First-principles data

Crystal, Symmetry, Functional, Result
CoMoTa₂, P4/mmm, DFT-r2SCAN, Mo NQCC (absolute value) 2.40 MHz; position of the highest-frequency peak in the molybdenum NQR spectrum 0.721 MHz; Vzz(Co) -3.11 ×10²¹ V/m²; quadrupole asymmetry parameter for cobalt 0.00; Co NQCC (absolute value) 31.6 MHz; position of the highest-frequency peak in the cobalt NQR spectrum 6.77 MHz
PtSr₂Sb₂, C2/m, r2SCAN+rVV10, average Bader volume per Sr atom 20.2 Å³; average Bader volume per Pt atom 31.2 Å³; average Bader volume per Sb atom 37.4 Å³
GaPdSb, P4₂/mmc, DFT-r2SCAN, reflectivity (450 nm) 64 %; reflectivity (550 nm) 59 %; reflectivity (633 nm) 66 %; reflectivity (650 nm) 67 %
AlYLaGe, Amm2, DFT-r2SCAN, average Bader volume per La atom 25.9 Å³; average Bader volume per Y atom 19.1 Å³; average Bader volume per Al atom 24.6 Å³; average Bader volume per Ge atom 34.5 Å³